Calculated properties

[DFT (PBEsol)] CaPd2Sn(10-10) slab (No. 194), 7.9 Å thick: surface energy = 1.25 J/m2
[DFT-LDA] Ge3Si3C4 (No. 44), point defect Ga(Ge) (site 1 of 3), 1 in every 15 substituted (remark: doubtful: it includes the strain energy of another functional's geometry): substitution energy = -0.85 eV
[PET-MAD-S 1.6 (machine-learned potential)] Hf4Zr3N8 (No. 12), point defect Sc(Zr) (site 2 of 2), 1 in every 6 substituted: substitution energy = -0.47 eV
[hybrid DFT (HSE06)] Rb4Au2O (No. 12): calculated band gap = 1.54 eV